DFT results

RuOF4* dissociation to RuOF3* + F* on O/Ru(0001) with 9.8 O atoms/nm², slab area 1.02 × 10⁻¹⁴ cm² per cell by harmonic transition-state theory on RPBE//rev-vdW-DF2 (remark: the barrier may be too high, as the path starts above the reactants' lowest state; the layer rearranges into a higher form than its reference, and a lower one may exist; the path may rise further; only an estimate, as no saddle converged; may be too fast, as any rise to the separated fragments isn't counted) → log10 γ (reaction probability per gas-phase collision with the surface, no blocking by the layer, 300 °C) -11.7
reaction H2O2* → 2 OH* on Rh(111) precovered with 1.9 (MeCp) per nm², slab area 1.57 × 10⁻¹⁴ cm² per cell by harmonic transition-state theory on rev-vdW-DF2 (remark: this method missed its lab check on clean surfaces' barriers; any barrier to entering the layer is left out) → log10 γ (reaction probability per gas-phase collision with the surface, no blocking by the layer, 300 °C) 0.0
bond-breaking step CH3CH2I* → CH3CHI* + hydrogen adatom on molybdenum (110) with a preadsorbed PF3 density of 3.6 nm⁻², slab area 1.12 × 10⁻¹⁴ cm² per cell by harmonic transition-state theory on RPBE//rev-vdW-DF2 (remark: the path may rise further; any barrier to entering the layer is left out; only an estimate, as no saddle converged; further bonds break past the saddle) → log10 γ (reaction probability per gas-phase collision with the surface, no blocking by the layer, 300 °C) -10.1
the reaction Ir(MeCp)(chd)* → Ir(cyclo[C(CH2)CHCHCHCH])(chd)* + H* on Ir(211) precovered with 7.7 O per nm², 1.82 nm² cell, chd: 1,3-cyclohexadiene by harmonic transition-state theory on r²SCAN+rVV10//rev-vdW-DF2 (remark: the same calculation in rev-vdW-DF2 missed its lab check on clean surfaces' barriers; may be too fast, as any rise to the separated fragments isn't counted) → log10 γ (reaction probability per gas-phase collision with the surface, no blocking by the layer, 300 °C) 0.0
the reaction SiH3CH3* → CH3* + SiH3* on Si-terminated TaSi2(10-12) precovered with 3.9 N(CH3)2 per nm², 1.53 nm² cell by harmonic transition-state theory on optB88-vdW//rev-vdW-DF2 (remark: the same calculation in rev-vdW-DF2 missed its lab check on clean surfaces' barriers; the layer rearranges into a higher form than its reference, and a lower one may exist; only an estimate, as no saddle converged) → log10 γ (reaction probability per gas-phase collision with the surface, no blocking by the layer, 300 °C) -24.1
reaction Ru(C6H6)(chd)* → Ru(cyclo[CCHCHCHCHCH])(chd)* + H* on Al-terminated RuAl(100) precovered with 22.3 Ru per nm², 1.61 nm² cell, chd: 1,3-cyclohexadiene by harmonic transition-state theory on rev-vdW-DF2 (remark: this method missed its lab check on clean surfaces' barriers; the barrier may be far too high, as the path may not begin at the reactant's lowest pose; the program warned about an electronic state; the search may have missed a lower arrangement of the layer; a lower path, on which other bonds change too, may exist; the barrier may be too low, as DFT didn't follow the whole path; may be too fast, as any rise to the separated fragments isn't counted) → log10 of the reactive sticking coefficient at 300 °C 0.0